First-principles data

DFT (PBEsol) predicts that RhIr3 (space group Cmmm) has a computed band gap of 0.00 eV.
DFT (PBEsol) predicts that the Co-Cu-Sn compound CoCuSn4 (space group #123) has a phonon-limited resistivity at 300 K of 14.8 μΩ cm.
BEEF-vdW gives CuHg2InSe4 (copper mercury indium selenide) (space group #82) (remark: without LO-TO splitting) a top optical phonon of 191 cm-1.
r2SCAN meta-GGA gives TiNH (space group #216) a computed smallest direct gap of 0.792 eV.
SevenNet-l3i5+D3(BJ) (machine-learned potential) gives ScAl2CNO (space group #166) (under uniaxial strain of +3% in the [11-20] direction, other dimensions fixed) a lowest optical phonon at the zone centre (negative if imaginary) of 105.5 cm⁻¹.
evGW@r2SCAN gives CaInI3 (calcium indium iodide) (space group #63) a computed band gap of 4.94 eV.
BLYP gives Li4Se3S (space group #156) (+5.4% shear deformation between [0001] and [11-20]) an energy relative to the unstrained cell of 0.065 meV/atom and a shear stress of 0.111 GPa.
HSE06 hybrid DFT gives Mg3ZnS2Se2 (space group #5) (remark: doubtful: it includes the strain energy of another functional's geometry) an energy of mixing from Mg2SSe and Zn2SSe in the I-42d structure of 6.339 meV/atom.
HSE06 hybrid DFT predicts that Li3AgTe (lithium silver telluride) (space group #176) (remark: without LO-TO splitting) has a top optical phonon of 335 cm-1.
HSE06 hybrid DFT gives BaAu2SiTe3Se (space group #1) a volume of 32.8 Å³/atom.
HSE06 hybrid DFT gives Rb3Cr3Se2S4 (space group P1) an energy of formation of -1.12 eV/atom.
LAK predicts that Sc3In3GaN7 (scandium indium gallium nitride) (space group #160) (remark: doubtful: it includes the strain energy of another functional's geometry) has an energy of formation of -0.87 eV/atom.
r2SCAN+SOC predicts that the Mg-Rh-Cu compound Mg4RhCu3 (space group #123) has a density of states within about 0.2 eV of the Fermi level of 0.407 states/eV per atom.
DFT (PBEsol) gives ZrTi2PtO (space group I4/mcm) a bulk modulus of 198 GPa.
DFT (PBEsol) gives MgAg2SiSe4 (space group #121) an elastic constant C33 of 70.02 GPa, an elastic constant C44 of 19.78 GPa, a Poisson's ratio (Hill average) of 0.380, a longitudinal speed of sound in a polycrystal of 3.932 km/s, a transverse speed of sound in a polycrystal of 1.729 km/s and an elastic Debye temperature of 199.9 K.
PBEsol+D3(BJ) predicts that Be2SnPbSb4 (beryllium tin lead antimonide) (space group #82) (remark: doubtful: it includes the strain energy of another functional's geometry) has an energy of mixing from BeSnSb2 and BePbSb2 in the I-42d structure of 0.581 meV/atom.
DFT (PBEsol) predicts that CdPt5As (cadmium platinum arsenide) (space group #123) has a lowest optical phonon at the zone centre (negative if imaginary) of 68.89 cm⁻¹.
HSE06 hybrid DFT gives Sc7GaN8 (scandium gallium nitride) (space group #123) a density of 4.641 g/cm³, a mean distance to the nearest neighbour of 2.195 Å, a lattice constant a of 3.161 Å, a lattice constant c of 17.78 Å and a mean distance from the Ga site to its 6 nearest neighbours of 2.201 Å.
DFT-LDA predicts that TiGaB (titanium gallium boride) (space group #187) (ε_biax = +1% in the (0001) plane, all other strains zero) has a density of states within about 0.2 eV of the Fermi level of 0.171 states/eV per atom, a mean Fermi velocity of 3.142 10⁵ m/s, an energy relative to the unstrained cell of 3.770 meV/atom and a mean in-plane stress, positive in tension of 4.977 GPa.
rVV10 gives BaGaAlSe4 (barium gallium aluminum selenide) (space group #125) a volume of 29.5 Å³/atom.
HSE06 hybrid DFT gives Ga4AlP4As (space group #44) (ε_biax = +1.6% in the (010) plane, all other strains zero) a computed smallest direct gap of 2.099 eV.
DFT-LDA predicts that Sn2PbSi5 (space group Cmm2) (remark: without LO-TO splitting) has a top optical phonon of 434 cm-1.
r2SCAN meta-GGA predicts that ZrGe2C3 (space group #44) has a volume of 13.5 Å³/atom.
DFT (PBEsol) predicts that Pt4Se3S (space group #121) has an energy of formation of -0.29 eV/atom.